Calculated properties

The reaction aniline → NHPh* + H* (by N-H scission) on clean molybdenum (110) surface (1.12 nm² surface unit cell, gas-phase pressure of 10 Pa) was studied in transition-state theory on r²SCAN+rVV10 (remark: this method missed its lab check on sticking probabilities), where its Arrhenius activation energy of the reaction from the adsorbed state at 250 °C equals 0.75 eV, its log10 of the first-order pre-exponential factor for reaction of the adsorbed species in s⁻¹ at 250 °C equals 13.4, its log10 of the rate constant from the adsorbed state in s⁻¹ at 250 °C equals 6.2, its log kb (base 10, backward reaction, s⁻¹) at 250 °C equals 2.2 and its log10 of the reaction probability per impingement at T = 250 °C equals 0.0.
Within transition-state theory on rev-vdW-DF2//r²SCAN+rVV10, the reaction Mo(PhEt)2 → C16H19Mo* + H* (by C-H scission, on the surface's metal atoms; Mo(PhEt)2 = bis(ethylbenzene)molybdenum) at a full inhibitor layer of bis(dimethylamino)dimethylsilane (bound by SiMe2(NMe2)2 → SiC4H12N* + C2H6N*; 1.1 per nm²) on bare (100) face of TiN (1.78 nm² surface unit cell, gas-phase pressure of 10 Pa) (remark: not checked against measurements; with estimated vibrations) is found to have an Arrhenius activation energy of the reaction from the adsorbed state at 250 °C of 1.78 eV, a log10 of the rate constant from the adsorbed state in s⁻¹ at 250 °C of -4.3 and a log kb (base 10, backward reaction, s⁻¹) at 250 °C of 11.7.
The reaction O-H* + Ru(EtCp)2 → O-Ru(EtCp)* + EtCpH (Ru(EtCp)2 = bis(ethylcyclopentadienyl)ruthenium) at a full inhibitor layer of trimethoxy(phenyl)silane (bound by SiPh(OMe)3 + H* → SiC8H11O2* + CH4O; 2.1 per nm²), less one molecule per cell, on amorphous SiO₂ film surface with an areal OH density of 4.1/nm² (1.45 nm² surface unit cell, gas-phase pressure of 10 Pa) was studied in transition-state theory on r²SCAN+rVV10 (remark: not checked against measurements; one patch of a glass that a learned potential made; the reference layer relaxed to a lower form; the slab has a lower form; with estimated vibrations), where its Arrhenius activation energy of the reaction from the adsorbed state at 250 °C equals 1.88 eV, its log10 of the first-order pre-exponential factor for reaction of the adsorbed species in s⁻¹ at 250 °C equals 12.9, its log10 of the rate constant from the adsorbed state in s⁻¹ at 250 °C equals -5.3, its log kb (base 10, backward reaction, s⁻¹) at 250 °C equals 6.5, its Arrhenius desorption energy E_des of the gaseous product, T = 250 °C equals 1.70 eV and its log10 of the pre-exponential factor for product desorption in s⁻¹ at 250 °C equals 15.9.
Within transition-state theory on ωB97M-V//r²SCAN+rVV10, the reaction [C6H6N]* + Mo(NtBu)2(NMe2)2 → NMe2* + [C6H6N]Mo(NtBu)2(NMe2) (Mo(NtBu)2(NMe2)2 = bis(tert-butylimido)bis(dimethylamido)molybdenum) at a full inhibitor layer of aniline (bound by aniline + OH* → C6H6N* + H2O; 4.5 per nm²) on amorphous Al₂O₃ film surface with an areal OH density of 7.2/nm² (1.11 nm² surface unit cell, gas-phase pressure of 10 Pa) (remark: not checked against measurements; a higher saddle may lie on the way; a surface atom is drawn up, over an unknown barrier; an inhibitor lifts off the surface, over an unknown barrier; crowded by its periodic images; from a constrained structure, not a true saddle; includes a rearrangement of the surface; one patch of a glass that a learned potential made; the slab has a lower form; the top may be a constrained point on the way into the layer; with estimated vibrations) is found to have an Arrhenius activation energy of the reaction from the adsorbed state at 250 °C of 3.51 eV and a log10 of the rate constant from the adsorbed state in s⁻¹ at 250 °C of -23.7.